Simulation summary

We ran DFT-HSE06 on AuCoNa$_{4}$O$_{5}$ [Cmcm] and found that its largest absolute integrated magnetization in any Co atomic sphere is 2.82 Bohr magnetons and its largest absolute integrated magnetization in any O atomic sphere is 0.38 Bohr magnetons.
When V$_{4}$MnCoO$_{12}$ [P1] is calculated with DFT-HSE06, the largest absolute integrated magnetization in any Mn atomic sphere is 4.13 Bohr magnetons and the largest absolute integrated magnetization in any Co atomic sphere is 2.61 Bohr magnetons.
We ran DFT-HSE06 on C$_{12}$H$_{12}$Br$_{2}$CuN$_{2}$O$_{3}$ [P$\bar{1}$] and found that its largest absolute integrated magnetization in any Cu atomic sphere is 0.71 Bohr magnetons.
We ran DFT-HSE06 on NaCe2Br6 [P-31m] and found that its largest absolute integrated magnetization in any Ce atomic sphere is 1.25 Bohr magnetons.
When ScVSbO6 [C2/c] is calculated with DFT-HSE06, the largest absolute integrated magnetization in any V atomic sphere is 0.80 Bohr magnetons.
When OsYbF$_{6}$ [Fm$\bar{3}$m] is calculated with DFT-HSE06, the largest absolute integrated magnetization in any Yb atomic sphere is 0.97 Bohr magnetons and the largest absolute integrated magnetization in any Os atomic sphere is 0.55 Bohr magnetons.
When Ce$_{4}$NaN$_{5}$ [C2/m] is calculated with DFT-HSE06, the largest absolute integrated magnetization in any Ce atomic sphere is 0.88 Bohr magnetons.
We ran DFT-HSE06 on BiLa$_{2}$CaO$_{6}$ [R3] and found that its largest absolute integrated magnetization in any O atomic sphere is 0.18 Bohr magnetons and its largest absolute integrated magnetization in any Bi atomic sphere is 0.13 Bohr magnetons.
We ran DFT-HSE06 on IrNiNaF$_{6}$ [P$\bar{3}$1c] and found that its largest absolute integrated magnetization in any Ni atomic sphere is 1.76 Bohr magnetons.
We ran DFT-HSE06 on ZnIrNbO6 [P42nm] and found that its largest absolute integrated magnetization in any Ir atomic sphere is 0.84 Bohr magnetons and its largest absolute integrated magnetization in any O atomic sphere is 0.16 Bohr magnetons.
When Ti$_{3}$OCl$_{7}$ [Cm] is calculated with DFT-HSE06, the largest absolute integrated magnetization in any Ti atomic sphere is 0.72 Bohr magnetons.
We ran DFT-HSE06 on CaPdF5 [C2/c] and found that its largest absolute integrated magnetization in any Pd atomic sphere is 0.60 Bohr magnetons.
When UYSi$_{2}$O$_{8}$ [I$\bar{4}$m2] is calculated with DFT-HSE06, the largest absolute integrated magnetization in any U atomic sphere is 0.90 Bohr magnetons.
We ran DFT-HSE06 on Cu$_{2}$CaSrO$_{4}$ [I4/mmm] and found that its largest absolute integrated magnetization in any Cu atomic sphere is 0.64 Bohr magnetons.
We ran DFT-HSE06 on CrBaRbF$_{6}$ [Imma] and found that its largest absolute integrated magnetization in any Cr atomic sphere is 2.41 Bohr magnetons.
We ran DFT-HSE06 on Mn$_{2}$La$_{2}$BaO$_{7}$ [I4/mmm] and found that its largest absolute integrated magnetization in any Mn atomic sphere is 3.50 Bohr magnetons.
When La2FeO5 [Pnma] is calculated with DFT-HSE06, the largest absolute integrated magnetization in any Fe atomic sphere is 3.20 Bohr magnetons and the largest absolute integrated magnetization in any O atomic sphere is 0.22 Bohr magnetons.
When RuFeSr$_{4}$O$_{8}$ [Cmmm] is calculated with DFT-HSE06, the largest absolute integrated magnetization in any Fe atomic sphere is 3.97 Bohr magnetons, the largest absolute integrated magnetization in any Ru atomic sphere is 1.60 Bohr magnetons and the largest absolute integrated magnetization in any O atomic sphere is 0.18 Bohr magnetons.
We ran DFT-HSE06 on PaOCl$_{2}$ [Pbam] and found that its largest absolute integrated magnetization in any Pa atomic sphere is 0.79 Bohr magnetons.
We ran DFT-HSE06 on C$_{10}$H$_{10}$Cu$_{2}$O$_{12}$ [P2$_{1}$/c] and found that its largest absolute integrated magnetization in any Cu atomic sphere is 0.79 Bohr magnetons.
We ran DFT-HSE06 on La2CuMnO6 [C2/m] and found that its largest absolute integrated magnetization in any Mn atomic sphere is 2.68 Bohr magnetons and its largest absolute integrated magnetization in any Cu atomic sphere is 0.75 Bohr magnetons.
We ran DFT-HSE06 on V$_{2}$HgRbBr$_{8}$ [C2/m] and found that its largest absolute integrated magnetization in any V atomic sphere is 1.72 Bohr magnetons and its largest absolute integrated magnetization in any Hg atomic sphere is 0.41 Bohr magnetons.
When UBaCsO$_{4}$ [I4mm] is calculated with DFT-HSE06, the largest absolute integrated magnetization in any U atomic sphere is 0.84 Bohr magnetons.
When Fe$_{3}$Pb$_{8}$F$_{24}$ [P$\bar{1}$] is calculated with DFT-HSE06, the largest absolute integrated magnetization in any Fe atomic sphere is 4.10 Bohr magnetons.
We ran DFT-HSE06 on Ti$_{2}$VO$_{10}$P$_{2}$ [P2$_{1}$/c] and found that its largest absolute integrated magnetization in any V atomic sphere is 2.15 Bohr magnetons.
We ran DFT-HSE06 on VTl$_{2}$Br$_{5}$ [Cmcm] and found that its largest absolute integrated magnetization in any V atomic sphere is 1.84 Bohr magnetons.
We ran DFT-HSE06 on IrFeAc$_{2}$O$_{8}$ [P$\bar{1}$] and found that its largest absolute integrated magnetization in any Fe atomic sphere is 3.15 Bohr magnetons, its largest absolute integrated magnetization in any Ir atomic sphere is 1.05 Bohr magnetons and its largest absolute integrated magnetization in any O atomic sphere is 0.35 Bohr magnetons.
We ran DFT-HSE06 on Ca3Mo2Si4O14 [C2/c] and found that its largest absolute integrated magnetization in any Mo atomic sphere is 1.53 Bohr magnetons.
We ran DFT-HSE06 on CuBa$_{2}$F$_{6}$ [C2/m] and found that its largest absolute integrated magnetization in any Cu atomic sphere is 0.82 Bohr magnetons.
We ran DFT-HSE06 on ZnCr2O(PO4)2 [Pnma] and found that its largest absolute integrated magnetization in any Cr atomic sphere is 2.47 Bohr magnetons.
When Ti$_{3}$AsSe$_{3}$ [P6$_{3}$/m] is calculated with DFT-HSE06, the largest absolute integrated magnetization in any Ti atomic sphere is 0.67 Bohr magnetons.
We ran DFT-HSE06 on MnKRbBr$_{4}$ [P2$_{1}$/m] and found that its largest absolute integrated magnetization in any Mn atomic sphere is 4.40 Bohr magnetons.